crystal & functional & remark & log10 of the desorption rate constant in s⁻¹ (200 °C) & log10 of the desorption rate constant in s⁻¹ (300 °C) & log10 of the desorption rate constant in s⁻¹ (400 °C) \\
\hline
BCl3 adsorbed on Mo(111) & detailed balance with unit sticking on r2SCAN+rVV10//rev-vdW-DF2 & the same calculation in rev-vdW-DF2 missed its lab check on binding energies & -14.1 & -8.9 & -5.2 \\
SiH₂F₂/Ir(211) & detailed balance with unit sticking on optB88-vdW//rev-vdW-DF2 & the same calculation in rev-vdW-DF2 missed its lab check on binding energies; some starts fell apart, so it may be short-lived & 11.5 & 12.0 & 12.3 \\